DFT results

- film of AuZn(100) [Pm-3m] on Sb₂TeSe₂(0001) [R3m]: r²SCAN+rVV10 (remark: this method failed a lab check: work of separation) work of separation 0.66 J/m²
- BN(110) (zinc blende structure)/Ir(111) interface: r²SCAN+rVV10 (remark: this method failed its lab check) work of separation 2.04 J/m², work of adhesion (at most twice the metal's surface energy) 2.04 J/m², contact angle 107 degrees
- film of AgGaTe₂(101) [I-42d] on RuP₂(010) [Pnnm]: r²SCAN+rVV10 work of separation 0.94 J/m², shortest distance across 2.35 Å, interface dipole -0.32 eV
- NaTaO₃(120) (orthorhombic perovskite structure)/Pb(001) interface: r²SCAN+rVV10 (remark: this method failed a lab check: a work of adhesion's change between two substrates) work of separation 0.29 J/m², work of adhesion (at most twice the metal's surface energy) 0.29 J/m², contact angle 113 degrees
- Al₂O₃(01−12) (corundum structure)/Au(001) interface: r²SCAN+rVV10 (remark: this method failed a lab check: a work of adhesion's change between two substrates) work of separation 0.88 J/m², work of adhesion (at most twice the metal's surface energy) 0.88 J/m², contact angle 112 degrees; vs measured: Au on Al2O3 (α): work of adhesion 0.53 J/m² (solid metal, hydrogen atmosphere, high temperature, contact angle)
- film of Mo₂C(010) [Pbcn] on LiAlSi(110) [F-43m]: r²SCAN+rVV10 (remark: this method failed a lab check: work of separation) work of separation 3.24 J/m²
- HfO₂(001) (baddeleyite structure)/Na(110) interface: r²SCAN+rVV10 (remark: this method failed a lab check: a work of adhesion's change between two substrates) work of separation 0.90 J/m², work of adhesion (at most twice the metal's surface energy) 0.53 J/m², contact angle 0 degrees
- film of Fe₃Al₂Si₄(001) [Cmcm] on Tl₂O(0001) [R-3m]: r²SCAN+rVV10 (remark: this method failed a lab check: work of separation) work of separation 1.30 J/m²
- film of W(111) [Im-3m] on Sr₃As₄(010) [Fdd2]: r²SCAN+rVV10 (remark: this method failed a lab check: work of separation) work of separation 2.52 J/m²
- film of LaMg₃(110) [Fm-3m] on AlP(110) [F-43m]: r²SCAN+rVV10 (remark: this method failed a lab check: work of separation) work of separation 1.73 J/m²
- film of TiIr₃(111) [Pm-3m] on PtCoO₂(0001) [R-3m]: r²SCAN+rVV10 work of separation 6.39 J/m², shortest distance across 2.71 Å, contact potential -0.32 eV
- P42/n Zr3Si(110) on F-43m AlP(110): r²SCAN+rVV10 (remark: this method failed a lab check: work of separation) work of separation 2.74 J/m²
- film of InSe(0001) [R3m] on CrSBr(001) [Pmmn]: r²SCAN+rVV10 work of separation 0.20 J/m², shortest distance across 3.64 Å, interface dipole -0.03 eV
- film of BaTiO₃(11-20) [R3m] on La₂Zr₂O₇(110) [Fd-3m]: r²SCAN+rVV10 work of separation 1.15 J/m², shortest distance across 1.88 Å, interface dipole 0.54 eV
- film of TaN(10-10) [P-6m2] on Bi₄Si₃O₁₂(110) [I-43d]: r²SCAN+rVV10 (remark: this method failed a lab check: work of separation) work of separation 0.81 J/m²
- LiTaO₃(10−10) (lithium niobate structure)/Pd(001) interface: r²SCAN+rVV10 (remark: this method failed a lab check: a work of adhesion's change between two substrates) work of separation 1.17 J/m², work of adhesion (at most twice the metal's surface energy) 1.17 J/m², contact angle 116 degrees
- film of Ru(10-10) [P6₃/mmc] on LaP(100) [Fm-3m]: r²SCAN+rVV10 (remark: this method failed a lab check: work of separation) work of separation 3.17 J/m²
- film of NbAu₂(11-20) [P6/mmm] on Ba₃As₁₄(010) [P2₁/c]: r²SCAN+rVV10 (remark: this method failed a lab check: work of separation) work of separation 2.10 J/m²
- WSi₂(101) (molybdenum disilicide structure)/Al₃Sc(111) interface: r²SCAN+rVV10 work of separation 2.67 J/m², work of adhesion (at most twice the metal's surface energy) 2.67 J/m², contact angle 39 degrees, spacing 1.92 Å
- film of Si(110) [Fd-3m] on Lu₂WO₆(001) [P2/c]: r²SCAN+rVV10 work of separation 2.03 J/m², shortest distance across 1.67 Å, interface dipole 1.44 eV
- film of YPd₃(111) [Pm-3m] on Ti₂Se(010) [Pnnm]: r²SCAN+rVV10 work of separation 2.67 J/m², shortest distance across 2.34 Å, contact potential 0.40 eV
- film of LaTe(100) [Fm-3m] on Nb₂GaC(0001) [P6₃/mmc]: r²SCAN+rVV10 work of separation 2.13 J/m², shortest distance across 2.72 Å, contact potential -1.89 eV
- film of BaF₂(110) [Fm-3m] on La₂Zr₂O₇(110) [Fd-3m]: r²SCAN+rVV10 work of separation 0.64 J/m², shortest distance across 2.25 Å, interface dipole -0.90 eV
- film of C(0001) [P6₃/mmc] on PbI₂(0001) [P6₃mc] [4H polytype]: r²SCAN+rVV10 (remark: this method failed a lab check: work of separation) work of separation 0.23 J/m²
- Ag(001) on TiN(001) (rock salt structure): r²SCAN+rVV10 work of separation 1.31 J/m², work of adhesion (at most twice the metal's surface energy) 1.31 J/m², contact angle 89 degrees, spacing 2.65 Å
- film of Fe₃Al(110) [Fm-3m] on GaN(110) [F-43m]: r²SCAN+rVV10 (remark: this method failed a lab check: work of separation) work of separation 2.51 J/m²
- Im-3m Ta(111) on Pmmn RuB2(100): r²SCAN+rVV10 work of separation 4.73 J/m², shortest distance across 2.24 Å, contact potential -1.21 eV
- film of Ti₅Te₄(110) [I4/m] on TiC(100) [Fm-3m]: r²SCAN+rVV10 work of separation 0.95 J/m², shortest distance across 2.10 Å, contact potential -0.70 eV
- film of PtIn₂(110) [Fm-3m] on CuS₂(110) [Pa-3]: r²SCAN+rVV10 work of separation 1.29 J/m², shortest distance across 2.37 Å, contact potential -1.05 eV
- film of Bi₃Se₄(0001) [R-3m] on La₂SiO₅(100) [P2₁/c]: r²SCAN+rVV10 (remark: this method failed a lab check: work of separation) work of separation 0.36 J/m²
- film of Ti₃Al(0001) [P6₃/mmc] on Cu₃Al(001) [Pmmn]: r²SCAN+rVV10 work of separation 3.73 J/m², shortest distance across 2.48 Å, contact potential -0.48 eV
- BaO(110) (rock salt structure)/Ru(0001) interface: r²SCAN+rVV10 (remark: this method failed a lab check: a work of adhesion's change between two substrates) work of separation 1.22 J/m², work of adhesion (at most twice the metal's surface energy) 1.22 J/m², contact angle 129 degrees